| Crystal | Space group | Case | Method | Remark | Result |
|---|---|---|---|---|---|
| InGa5Al2P2As6 | Fmm2 | -1.5% biaxial strain in the (001) plane | GGA-PBEsol | - | m_e* 0.07 m_e |
| Co2PdSi2 | P4/mbm | +2.4% biaxial strain in the (100) plane | GGA-PBEsol | - | V/N 11.8 Å³ per atom |
| double perovskite Sr₂CuWO₆ | - | -1.5% biaxial strain in the (100) plane | r²SCAN | - | N(E) within ~0.2 eV of E_F 0.294 states/eV per atom; strain-induced change in total energy 4.758 meV atom⁻¹; average of the two in-plane principal stresses (tension taken as positive) -3.865 GPa |
| NiCo₆Ag | P4/mmm | - | MACE-MPA-0 (machine-learned potential) | - | Voigt–Reuss–Hill shear modulus 83.17 GPa; Young's modulus (Voigt–Reuss–Hill average) 215.7 GPa; single-crystal elastic constant C11 252.5 GPa; single-crystal elastic constant C12 145.1 GPa; single-crystal elastic constant C13 142.0 GPa; single-crystal elastic constant C33 231.9 GPa |
| CI₃F₃Ge | C2/m | - | rVV10 | - | E_form -1.08 eV atom⁻¹ |
| YFe2CoC | P4/mmm | - | r²SCAN | doubtful: two programs disagree under PBEsol | N(E) within ~0.2 eV of E_F 0.819 states/eV per atom |
| CsBrF2 | P63/mmc | - | PET-MAD-S 1.6 (machine-learned potential) | without LO-TO splitting | maximum zone-center phonon frequency (no LO-TO splitting) 491 cm-1 |
| CrAu₄ | I4/m | spins parallel | AM05+SOC | - | total magnetic moment per atom 0.73 μB/atom |
| GaB₃N₂P₂ | - | 2D sheet | GFN1-xTB (tight binding) | - | average in-plane Young's modulus Y_2D 130.6 N/m |
| C₆H₇BrO₃ | P1 | - | r²SCAN | doubtful: it includes the strain energy of another functional's geometry | E_form -0.27 eV atom⁻¹ |
| C2N2 | Pbca | at 0.5 GPa | LDA | doubtful: the cell may not be fully relaxed | m_e* 2.38 m_e |
| LiZrPdAl | P-43m | - | HSE06 | - | N(E) within ~0.4 eV of E_F 0.195 states/eV per atom |
| BaLa₂Co | R-3m | - | GGA-PBEsol | - | single-crystal elastic constant C13 9.52 GPa; single-crystal elastic constant C33 36.33 GPa; single-crystal elastic constant C44 5.80 GPa; Voigt-Reuss-Hill Poisson ratio ν_VRH 0.315; longitudinal sound speed in the polycrystalline material 2.399 km s⁻¹; S-wave velocity of the polycrystalline material 1.246 km s⁻¹ |
| WOs2Ni | P4/mmm | - | MACE-MPA-0 (machine-learned potential) | - | V/N 13.7 Å³ per atom |
| C₄Cl₃CoO₄Si | R3 | -0.75% uniaxial strain along [11-20] | r2SCAN+rVV10 | - | strain-induced change in total energy 0.019 meV atom⁻¹; applied uniaxial stress (σ > 0 for tension) -0.040 GPa |
| LiH₃O₂ | C2/m | -0.75% biaxial strain in the (001) plane | r2SCAN+D3(BJ) | doubtful | hole eff. mass (directional harmonic avg.) 3.096 m_e |